## 1T-HfS2 [P-3m1], interstitial Pd
DD-RSH-CAM results
distance from the Pd atom to its nearest neighbour, S (charge +2): 2.54 Å
distance from the Pd atom to its nearest neighbour, S (charge +1): 2.52 Å
distance from the Pd atom to its nearest neighbour, S (charge 0): 2.36 Å